Simulation summary

formula & space group & system & functional & remark & result \\
\hline
Mg2AlGaS5 & C2/m & - & HSE06+D3(BJ) & doubtful: it includes the strain energy of another functional's geometry & mixing enthalpy with respect to P-3m1 Mg$_2$Ga$_2$S$_5$ and P-3m1 Mg$_2$Al$_2$S$_5$ 0.072 meV per atom \\
K$_2$TlInO$_4$ & P2/m & neutral vacant O site (next to 2 In and 1 Tl), simulation box of 32 atoms & DD-r²SCANH & - & calculated largest energy gap near the Fermi level 2.999 eV; calculated electronic gap between occupied and empty levels 2.999 eV \\